Simulation summary

L1₂ Al3Sc Σ3 (112)[1-10] symmetric tilt grain boundary with S replacing Al (areal solute density 0.61 atoms/nm²) was studied in r2SCAN, where its closest S-Sc approach equals 2.61 Å, its closest S-Al approach equals 2.72 Å, its net atomic charge of the S solute from Bader analysis equals -1.56 e and its additional expansion perpendicular to the boundary plane vs. the clean boundary equals -0.01 Å.